Simulation summary

## ScSbSeTe2 (space group Imm2)
r2SCAN meta-GGA results
density of states within about 0.2 eV of the Fermi energy: 0.636 states/eV per atom

## tetragonal N2OZr2 (space group I4/mmm, no. 139)
DFT (PBEsol) results
formation energy per atom: -2.38 eV per atom

## rhombohedral CaCuFe4O8 (space group R3m, no. 160)
PET-OMat-S (machine-learned potential) results
remark: without LO-TO splitting
maximum zone-center phonon frequency (no LO-TO splitting): 634 cm⁻¹

## SiNbO4 (space group R-3m)
MACE-MPA-0 (machine-learned potential) results
average volume per atom: 9.3 Å^3/atom

## orthorhombic Hf6N8TaZr (space group Fmm2, no. 42)
DFT (PBEsol) results
average volume per atom: 11.3 Å^3/atom

## rhombohedral GaIn2O6Sc (space group R3, no. 146), +1% uniaxial deformation along [1-100]
DFT (PBEsol) results
average volume per atom: 11.6 Å^3/atom

## orthorhombic ordered Hg0.25Zn0.75Te (space group Amm2, no. 38), -2% uniaxial deformation along [010]
DFT (PBEsol) results
average electron effective mass: 0.05 m0

## CoRu (space group P3m1)
DFT (PBE) results
calculated electronic band gap: 0.00 eV

## PtNi3Si4 (space group P21), +3% uniaxial strain along [001]
DFT (PBE) results
lattice parameter along the a axis: 5.268 Å
unit-cell edge length b: 5.697 Å
unit-cell parameter c: 7.006 Å
density: 7.638 g cm⁻³
⟨d_NN⟩: 2.325 Å
smallest first-neighbour distance of silicon: 2.273 Å

## LiMgP (space group P4/nmm)
PET-OMat-S (machine-learned potential) results
formation energy per atom: -0.64 eV per atom

## orthorhombic BiO6Sr2Ta (space group Pmm2, no. 25)
DFT (PBEsol) results
average volume per atom: 16.6 Å^3/atom

## hexagonal Ga3N8V3 (space group P-6, no. 174)
DFT-LDA results
formation energy per atom: -0.78 eV per atom

## RuPtPdNi (space group Pmmm)
PET-OMat-S (machine-learned potential) results
compression modulus: 219 GPa

## hexagonal Si4TaV (space group P6222, no. 180)
PET-OMat-S (machine-learned potential) results
average volume per atom: 13.8 Å^3/atom

## trigonal Ga2NP (space group P3m1, no. 156)
MACE-MPA-0 (machine-learned potential) results
compression modulus: 82 GPa

## monoclinic BiTe4V (space group P2/m, no. 10), (001) biaxial strain, ε = -3.6%
DFT (PBEsol) results
average volume per atom: 27.3 Å^3/atom

## hexagonal NNb (space group P63mc, no. 186)
DFT (PBEsol) results
remark: doubtful: it includes the strain energy of another functional's geometry
E − E(P63/mmc, form 1): 261.6 meV per atom

## monoclinic CdMnSeTe (space group Cm, no. 8), ε_biax = -1.5% in the (001) plane, all other strains zero
DFT (PBEsol) results
⟨d_NN⟩: 2.575 Å
smallest first-neighbour distance of tellurium: 2.650 Å
longest Te–neighbour distance in the first coordination sphere: 2.767 Å

## SnGe4 (space group I-4m2)
DFT (PBE) results
lattice parameter along the a axis: 4.204 Å
unit-cell parameter c: 29.75 Å
density: 5.171 g cm⁻³
⟨d_NN⟩: 2.562 Å
smallest first-neighbour distance of germanium: 2.525 Å
longest Ge–neighbour distance in the first coordination sphere: 2.652 Å

## hexagonal ClCrP (space group P-6m2, no. 187), under 2 GPa
rev-vdW-DF2 results
relative volume variation: -5.553 %

## Na2BiAsSnS6 (space group P3)
r2SCAN meta-GGA results
calculated direct gap E_g,dir: 1.685 eV

## alpha-Si2W, +1.2% uniaxial deformation along [110]
DFT (PBEsol) results
minimum optical phonon frequency ω_min at the Γ point (imaginary modes negative): 245.6 cm⁻¹

## tetragonal HfO9Sr3Ti2 (space group P4/mmm, no. 123)
DFT (PBEsol) results
calculated electronic band gap: 1.77 eV

## W2STe3 (space group P-3m1)
rev-vdW-DF2 results
average volume per atom: 23.4 Å^3/atom

## Te-I, (0001) biaxial strain, ε = +1.6%
PBEsol+D3(BJ) results
energy difference ΔE with respect to the unstrained lattice: 1.998 meV per atom
average in-plane stress (σ_xx + σ_yy)/2 (tensile > 0): 0.784 GPa

## rhombohedral S2Ta (space group R-3m, no. 166), (0001) biaxial strain, ε = -0.5%
PBE+D3(BJ) results
density of states within about 0.2 eV of the Fermi energy: 0.466 states/eV per atom
energy difference ΔE with respect to the unstrained lattice: 0.717 meV per atom
average in-plane stress (σ_xx + σ_yy)/2 (tensile > 0): -1.086 GPa

## hexagonal CdS (space group P63/mmc, no. 194), +2% uniaxial deformation along [11-20]
GW (G0W0 from PBE) results
calculated direct gap E_g,dir: 1.382 eV
measured: unstrained CdS (greenockite, P63mc): band gap = 2.4 eV

## Ga4Al2P5As (space group Pmm2), -1.5% uniaxial strain along [010]
PET-OMAD-S (machine-learned potential) results
energy difference ΔE with respect to the unstrained lattice: 1.688 meV per atom
uniaxial normal stress (compression negative): -1.756 GPa

## rhombohedral HfO4Si (space group R-3m, no. 166), ε_biax = +1.5% in the (0001) plane, all other strains zero
DFT (PBE) results
energy difference ΔE with respect to the unstrained lattice: 7.260 meV per atom
average in-plane stress (σ_xx + σ_yy)/2 (tensile > 0): 3.455 GPa

## Cd5S3Se2 (space group R3m)
MACE-MPA-0 (machine-learned potential) results
formation energy per atom: -0.63 eV per atom

## rhombohedral Al2BaHfO6 (space group R32, no. 155)
DFT (PBEsol) results
average electron effective mass: 0.52 m0

## tetragonal ordered Sn0.5Ge0.5O2 (space group P-421m, no. 113)
DFT (PBEsol) results
hole effective mass (harmonic mean over directions): 1.419 m0